Simulation summary

When the (10-11) surface of CoNi6Ga (P-6m2) is calculated with GGA-PBEsol, the surface energy γ is 2.31 J/m².
We ran r²SCAN+rVV10 on HfNiS₃ (P3m1) and found that its heat of formation is -1.26 eV per atom.
When SnPbSe₃ (P2₁/m) is calculated with r²SCAN+rVV10, the V/N is 29.3 A^3/atom.
We ran r²SCAN+rVV10 on ReHgCl₆ (P3̄1c) and found that its ρ_calc is 4.80 g/cm^3, its ΔE vs. competing phases is -17 meV/atom and its E_coh is 2.97 eV per atom.
We ran r²SCAN+U on Ba₁₁Fe₆O₃₈As₈ (R3̄m) and found that its G is 23 GPa and its Young's modulus of elasticity is 61 GPa.
We ran G0W0@r²SCAN, before the exciton on AlGaAg₂S₄ (I4̄) and found that its calculated E_g (G0W0, no excitonic correction) is 2.90 eV.
When Mo₂WN₃ (C2/m) is calculated with r2SCAN meta-GGA, the V/N is 11.0 A^3/atom.
We ran r²SCAN+DMFT at 600 K with a fixed double counting, paramagnetic on Cu₅Ag₄O₁₀ (P1̄) (double counting: fixed, bands: r2scan, kelvin: 600) and found that its calculated paramagnetic-phase band gap from dynamical mean-field theory is 0.0 eV, its ratio of the DMFT effective mass to the band mass is 1.18, its DMFT-calculated electronic heat capacity coefficient per f.u. is 16.4 mJ/(mol K²), its largest long-time local moment (z component, paramagnetic DMFT) is 0.12 μB and its largest instantaneous local magnetic moment along one axis from DMFT is 0.84 μB.